Calculated properties

[GGA-PBEsol] MnAsO3 [R3m], (11-20) surface, 5.5 Å film (remark: doubtful): work function = 5.99 eV